* hexagonal Ca7Mg6Si14 (P6/mmm, No. 191): r²SCAN atomic volume 22.4 Å^3/atom